Task: estimate the rev-vdW-DF2 result for PtS<sub>2</sub>Cl<sub>6</sub> in P-1, No. 2.
Answer: computed smallest direct gap 1.626 eV

Task: estimate the HSE result for MgVF<sub>6</sub> in C2/m, No. 12 (+2% biaxial strain in the (100) plane).
Answer: magnetic moment 0.12 μB/atom